Cd(SeCN)2 [P21/c] by r2SCAN -> volume 21.0 Å³ per atom
Ac4Pd11Cu [I4/mmm] by r2SCAN -> volume 19.6 Å³ per atom